According to HSE06 on r²SCAN geometries, a Ga atom (bonded to 5 O; 3.67 Å from the defect) at interstitial H (charge -1; as a hydroxyl; nearest metals Ga at 2.4 Å, Ga at 2.6 Å, Ga at 2.7 Å, Ga at 2.7 Å and Ga at 2.8 Å) in non-crystalline In-Ga oxide of metal composition In:Ga = 1:5 (remark: such values missed their lab check; a learned potential made the glass; metals trap two of the electrons, and in HSE06 such forms are almost never as stable as charge +1) has a quadrupole coupling C_Q of ⁷¹Ga of 11.7 MHz. At the DFT-HSE06 level, B on Al's site next to Ca on Al's site in wurtzite AlN (P63mc) (charge +1, spin 1, about C1 symmetry, nucleus: Al with 4 N at 1.87 to 1.90 Å, 4.31 Å from the atom with the most spin) (remark: the isotropic part lacks core polarization) shows an isotropic ²⁷Al hyperfine coupling a of -14.5 MHz and an axial ²⁷Al hyperfine coupling b (A∥ = a + 2b) of 0.52 MHz. According to HSE06-D3(BJ)//r²SCAN+rVV10, the etch step (*Si)GeF3 + HF(g) → *SiH + GeF4(g) (HF breaking the last Ge-Si back bond; once the site has reacted with 2 HF) on (100) surface of Si0.5Ge0.5 in the 2×1 reconstruction with one H at each end of every dimer (reaction site: Ge, initial bonds to F: 1.73, 1.75 and 1.75 Å, to Si: 2.39 Å, bond broken: 2.39 Å, cell area: 1.22 nm²) (remark: its k-points omit Γ, so the gap may be too wide; one random arrangement of the alloy) has a calculated gap of the thin slab with its surface states (before the step) of 2.22 eV, a highest occupied level of the slab (before the step, relative to vacuum) of -5.88 eV, a lowest unoccupied level of the slab (before the step, relative to vacuum) of -3.66 eV and a calculated gap of the thin slab with its surface states (at the transition state) of 2.08 eV. At the PBE0-D3(BJ)/SMD//B3LYP-D4 level, Hf–O bond cleavage in Hf(OH)3-OHf(OH)3 (a cluster model of HfO2) by H3PO4 in aqueous solution (explicit solvation by 2 further H2O, 1 mol dm⁻³ etchant, mechanism in which the metal first coordinates the new ligand) (remark: this method missed its lab check; the metal has fewer neighbors than in many solids, so may react far more easily than its film; the metal may hold too few waters; ωB97M-V's barriers on metals are below measured ones; forms with a further bridge, which can be much lower, were left out) shows a Gibbs energy barrier at 25 °C (largest rise from the reactants or any minimum reached first) of 44.2 kJ/mol and a log10 of the Eyring rate per bond in s⁻¹ (25 °C, 1 mol/L of etchant) of 5.0. According to r²SCAN with semicore states, a Zn atom (bonded to 5 O at 1.88 to 2.36 Å) in amorphous 1:2:1 indium-gallium-zinc oxide (melt-quench model no. 7, without defects) (remark: such values missed their lab check; a learned potential made the glass) has a quadrupole coupling C_Q of ⁶⁷Zn of -21.6 MHz. According to DD-PBE0 on HSE06 geometries, a defect pair of an interstitial copper atom and yttrium substituting for hafnium in monoclinic HfO2 (P21/c, #14) (charge -1, spin 1/2, about C1 symmetry, nucleus: Cu with 3 O at 1.94 to 2.19 Å and 4 Hf at 2.57 to 2.75 Å, part of the defect and with the most spin) (remark: not checked against measurements; this charge is never the stable one) has a quadrupole coupling eQVzz/h of ⁶³Cu of -46.4 MHz. At the HSE06-D3(BJ)//r²SCAN+rVV10 level, the reaction O-H* + O-Si(OH)3* → (O)2Si(OH)2* + H2O (condensation; following O-H* + SiCl4 → O-SiCl3* + HCl and then O-SiCl3* + H2O → O-SiCl2(OH)* + HCl and then O-SiCl2(OH)* + H2O → O-SiCl(OH)2* + HCl and then O-SiCl(OH)2* + H2O → O-Si(OH)3* + HCl; the grafted Si is bonded to one O of the surface) on a-SiO2 at a surface coverage of 4.1 OH/nm² (A_cell = 1.45 nm²) (remark: one patch of a glass that a learned potential made) shows a calculated gap of the thin slab with its surface states (before the step) of 7.50 eV, a highest occupied level of the slab (before the step, relative to vacuum) of -8.82 eV, a lowest unoccupied level of the slab (before the step, relative to vacuum) of -1.32 eV, a calculated gap of the thin slab with its surface states (after the step, with any gaseous product gone) of 7.36 eV, a highest occupied level of the slab (after the step, with any gaseous product gone, relative to vacuum) of -9.12 eV and a lowest unoccupied level of the slab (after the step, with any gaseous product gone, relative to vacuum) of -1.76 eV. According to DFT-PBEsol, randomly placed S atoms on Ru sites in Ru (P63/mmc) (6.2 per 100 lattice sites) has a typical distance from S to the nearest S of 3.65 Å, a typical distance from S to the nearest Ru of 2.35 Å and a typical distance from Ru to the nearest Ru of 2.60 Å. At the DD-PBE0 on HSE06 geometries level, a defect pair of lanthanum substituting for zirconium and fluorine substituting for oxygen in tetragonal ZrSiO4 (I41/amd, #141) (charge +1, spin 1/2, about C1 symmetry, nucleus: La with 7 O at 2.25 to 2.46 Å and 1 F at 2.41 Å, part of the defect, 4.87 Å from the atom with the most spin) (remark: the defect's images may have set the spin's place) shows a net spin on the atom (in its Voronoi cell) of 0.003 electrons. At the r²SCAN+rVV10//rev-vdW-DF2 level, the reaction CH3CH(CH3)NCHCH* → CH3CH(CH2)NCHCH* + H* on Ni/Si-terminated NiSi(010) (axes b < a < c) (remark: the same calculation in rev-vdW-DF2 missed its lab check) shows an activation barrier from the adsorbed reactant of 1.00 eV. At the ωB97X-D3(BJ) level, gaseous Mg(EtCp)(NH2)⁺ (doublet, cation of: amido(ethylcyclopentadienyl)magnesium) shows a shortest Mg-C distance (center to ligand) of 2.229 Å, a longest Mg-C distance (center to ligand) of 2.243 Å, a Mg-N distance of 2.090 Å and a EtCp-Mg-N angle of 179 degrees. According to HSE06 on r²SCAN geometries, an O atom (bonded to 3 In; 2.97 Å from the defect) at an O vacancy holding one H (charge +1; as H on metal; the missing O was bonded to 2 In and 1 Ga; nearest metals Ga at 2.0 Å, In at 2.1 Å, In at 2.2 Å, In at 3.4 Å and In at 3.6 Å) in non-crystalline In-Ga oxide of metal composition In:Ga = 2:1 (remark: such values missed their lab check; a learned potential made the glass; includes a lasting rearrangement of the glass) has a quadrupole coupling C_Q of ¹⁷O of 6.31 MHz. According to HSE06 on r²SCAN geometries, an O atom (bonded to 3 In and 1 Zn; 3.58 Å from the defect) at interstitial H (charge -1; as H on metal; nearest metals In at 1.8 Å, Zn at 2.7 Å, In at 2.8 Å, Zn at 2.9 Å and Zn at 2.9 Å) in non-crystalline In-Zn oxide of metal composition In:Zn = 1:5 (remark: such values missed their lab check; a learned potential made the glass; usually not the lowest form at this charge; includes a lasting rearrangement of the glass) has a quadrupole coupling C_Q of ¹⁷O of 2.90 MHz. According to DFT-HSE06, a defect pair of vanadium substituting for silicon and germanium substituting for silicon in 4H-SiC (4H polytype, charge 0, spin 1/2, on the hexagonal site of Si and the quasi-cubic site of Si, about Cs symmetry, nucleus: Ge with 4 C at 1.95 to 1.97 Å, part of the defect, 3.14 Å from the atom with the most spin) has a quadrupole coupling eQVzz/h of ⁷³Ge of -7.26 MHz, a field-gradient asymmetry η of 0.03, a net spin on the atom (in its Voronoi cell) of -0.001 electrons and a net p spin on the atom (in its PAW sphere) of -0.001 electrons. According to harmonic transition-state theory on RPBE//rev-vdW-DF2, the reaction CCHCHCHC* → CHCHC* + CHC* on Al-terminated D023-ZrAl3(110) has a log10 of the forward rate constant in s⁻¹ (200 °C) of -1.2, a log10 of the forward rate constant in s⁻¹ (300 °C) of 1.2, a log10 of the forward rate constant in s⁻¹ (400 °C) of 2.9 and a log10 of the backward rate constant in s⁻¹ (300 °C, per site at unit coverages) of 4.5. According to optB88-vdW//rev-vdW-DF2, the dissociation of adsorbed HCOOH into adsorbed COOH and H on Ir(211) with 1.6 preadsorbed Cp ligands per nm² (slab cell with a surface area of 1.82 nm²) (remark: the same calculation in rev-vdW-DF2 missed its lab check on clean surfaces' barriers) has an activation barrier from the adsorbed reactant of 0.22 eV and a reverse activation barrier from the separately adsorbed products of 1.25 eV. At the rev-vdW-DF2 level, adsorbed Al(C2H5)3 on Al-terminated NiAl(100) (remark: some starts fell apart, so it may be short-lived) shows a shortest bond from adsorbate Al to surface Al of 2.52 Å, a shortest bond from adsorbate C to surface Al of 2.20 Å, a shortest bond from adsorbate H to surface Al of 2.02 Å, a longest Al-C bond length within the adsorbate of 2.24 Å and a C-C bond length within the adsorbate of 1.54 Å. At the DFT-PBEsol level, Zr at the Σ11 (113)[1-10] symmetric tilt grain boundary of fcc Al (solute concentration at the boundary of 1 atom/0.93 nm²) (remark: only its sign in r2SCAN was checked against measurements; may depend on the cell's size) shows a Rice-Wang change in the work of separation per solute atom (negative if embrittling) (solute left where the cleavage finds it) of 1.28 eV. At the DD-PBE0 on r²SCAN geometries level, interstitial Rh in amorphous GeSe (in charge state +1, mean value across supercells) (remark: not checked against measurements; a learned potential made the glass; a saddle is unconfirmed; an electronic state is unsure) shows a barrier to migrate 10 Å from its lowest site of 2.12 eV. At the DD-r²SCAN level, osmium substituting for titanium in rutile TiO2 (spin-polarized, total moment 2 μB at charge state +2 and 3 μB at charge state +1) (remark: depends on the cell's size) shows a mass-weighted displacement ΔQ between the charge states (+2/+1) of 1.53 amu^½ Å and a largest displacement of an atom between the charge states (+2/+1) of 0.08 Å. At the LAK with a full core hole on r²SCAN geometries level, an O atom (neighbours Ga at 1.87 Å (which has 4 O), Ga at 1.88 Å (5 O), In at 2.22 Å (6 O), Zn at 2.37 Å (4 O)) in amorphous InGaZnO4 of low density (5.24 g/cm³) (defect-free, quenched sample 6, 1 eV broadening, energy scale calibrated to ZnO's measured peak) (remark: not checked against measurements; a learned potential made the glass) shows a peak cross-section of the O K-edge absorption (1st of 2 peaks) of 0.99 Mb and a peak cross-section of the O K-edge absorption (2nd of 2 peaks) of 1.18 Mb. At the DFT-HSE06 level, a defect pair of carbon substituting for nitrogen and a boron antisite on the nitrogen site in h-BN (at the measured lattice, charge 0, spin 1/2, about C1 symmetry, nucleus: B with 1 N at 1.38 Å, 1 C at 1.50 Å and 1 B at 1.59 Å, 1.59 Å from the atom with the most spin) (remark: in a test radical the isotropic part was over 25% off the all-electron value) shows an isotropic ¹¹B hyperfine coupling a of 18.2 MHz and an axial ¹¹B hyperfine coupling b (A∥ = a + 2b) of 10.7 MHz. At the r²SCAN+rVV10 level, initially clean Ta(110) after adsorption of 19.6 O atoms per nm² (0.92 nm² slab cell) (remark: a rebuilt layer, which a real surface needn't reach; from a provisional projection) shows a mean ICOHP of the intact back bonds to Ta before the modification (surface Ta bonded to 1 O of the added atoms) of -2.11 eV and a mean ICOHP of the intact back bonds to Ta after the modification (surface Ta bonded to 1 O of the added atoms) of -1.90 eV. According to ωB97X-D3(BJ), the Ga(CH3O)F2···CH3OH precursor complex on the gas-phase protolysis pathway to Ga(CH3O)2F + HF (total electron spin 0) has a H-F distance (bond that the reaction forms) of 3.40 Å and a H-F Mayer bond order (bond that the reaction forms) of 0.00. At the rev-vdW-DF2 level, *HCOOH → *HCOO + *H on Mo(321) predosed with chlorine to 7.2 atoms nm⁻² (slab cell with a surface area of 1.11 nm²) (remark: not checked against measurements; the layer rearranges into a higher form than its reference, and a lower one may exist) shows a reaction energy (each species adsorbed separately) of -0.82 eV. At the DFT-r2SCAN level, Ta on Sn's site next to a vacancy of Sn in rutile SnO2 (P42/mnm) (in its lowest form at each charge) (remark: not checked against measurements) shows a lowest principal value of the elastic dipole (positive if it expands the crystal) (charge -3, Fermi level at the valence band top) of 4.5 eV, a middle principal value of the elastic dipole (positive if it expands the crystal) (charge -3, Fermi level at the valence band top) of 9.5 eV and a highest principal value of the elastic dipole (positive if it expands the crystal) (charge -3, Fermi level at the valence band top) of 11.1 eV. At the DFT-HSE06 level, Co on Mg's site in MgO (Fm-3m) (net spin 1 μB at charge +2 and 0 μB at charge +1) (remark: the spin is unsure; such values missed their lab check) shows an emission width at 0 K (electron capture at charge +2) of 0.65 eV. At the optB86b-vdW on r²SCAN geometries level, Rh migration by the vacancy mechanism in VN (P-6m2) (on V's site, paired with a vacancy of V) (remark: not checked against measurements; activation energies built on it missed their lab check) shows a migration barrier (within the (001) plane) of 2.99 eV, a upper bound on the migration barrier (in all three dimensions) of 2.99 eV and a top of the highest hop in which the guest moves (above the lowest guest-vacancy pair) of 2.94 eV. According to r²SCAN+rVV10, a free-standing (101) film of 6 cation layers cut from tetragonal (P42/nmc) Hf0.5Zr0.5O2 (indexed on a 3.6 × 3.6 × 5.2 Å cell, Hf and Zr in alternate planes, with 2 H2O taken up on each face, doped with 2 N for O and 1 O vacancy per 45 Å² cell, dopants in the outermost cation layer at the face with the higher vacuum level before doping) (remark: not checked against measurements; sensitive to the arrangement of H) has a change on doping in the vacuum-level step (face with the higher vacuum level before doping minus face with the lower vacuum level before doping) of -0.65 eV. At the PBEsol on r²SCAN geometries level, palladium diffusion by exchange with a vacancy in cubic RuAl (Pm-3m, #221) (initial configuration Pd on Al site plus V(Al), ground-state pair has Pd shifted to the Ru site) (remark: the same calculation in r2SCAN missed its lab check; a structure wasn't relaxed in its final electronic state; a lower, disordered structure isn't counted; an upper bound; the vacancy wasn't relaxed in its final electronic state) shows an activation energy of diffusion at a fixed vacancy concentration of 2.98 eV. According to rev-vdW-DF2, SiCl2(CH3)2(ads) → SiCl2CH3(ads) + CH3(ads) on Cu(111) (remark: this method missed its lab check) has an activation barrier from the adsorbed reactant of 2.52 eV and an energy of the transition state relative to the gas-phase reactant of 2.10 eV. According to PBEsol on r²SCAN+rVV10 geometries, a shorted capacitor of wurtzite Al0.67Sc0.33N (0001) on Pt(111) and under Nb-ended NbN(111) (8 cation planes thick, ordered alloy with zigzag chains of the rarer cation, fcc Pt and rock-salt NbN strained to fit the film, abrupt single-domain model, polarized toward the top interface) (remark: not checked against measurements; the top electrode is strained by up to 5.0%; a band edge is near the Fermi level in r2SCAN+rVV10, so carriers may spill into the film) has an out-of-plane electric field in the film (negative if it opposes the polarization) of -7.2 MV/cm.